half-Heusler ZrPdPb
functional: the relaxation of a second structure type (r²SCAN)
computed change of the functional's gap to the ZrBeSi-type form: -0.44 eV
change of volume to the ZrBeSi-type form: -9.6 %

half-Heusler ScPdSb (space group F4̄3m)
functional: the relaxation of a second structure type (r²SCAN)
computed change of the functional's gap to the ZrBeSi-type form: -0.33 eV
change of volume to the ZrBeSi-type form: -4.2 %

half-Heusler ZrPdGe
functional: the relaxation of a second structure type (r²SCAN)
computed change of the functional's gap to the ZrBeSi-type form: -0.74 eV
change of volume to the ZrBeSi-type form: -9.4 %

LiZnP (space group F-43m)
functional: the relaxation of a second structure type (r²SCAN)
computed change of the functional's gap to the ZrBeSi-type form: 0.25 eV
change of volume to the ZrBeSi-type form: 7.1 %

half-Heusler TiNiSn (space group F-43m)
functional: the relaxation of a second structure type (r²SCAN)
computed change of the functional's gap to the ZrBeSi-type form: -0.54 eV
change of volume to the ZrBeSi-type form: -7.5 %

CeNiSb (space group F4̄3m)
functional: the relaxation of a second structure type (r²SCAN)
computed change of the functional's gap to the ZrBeSi-type form: 0.00 eV
change of volume to the ZrBeSi-type form: 0.0 %